DFT results

crystal, space group, theory, phonon frequency ω of the mode with the highest Raman intensity [cm^-1], percent area of the most intense Raman band, Raman efficiency of the strongest peak [×10⁻⁹ per cm per sr], combined scattering efficiency of all Raman-active modes [×10⁻⁹ per cm per sr], average electronic dielectric constant
Ti2RuPdSb2, I-42d, r²SCAN, 211, 30, 5100, 17000, 19.21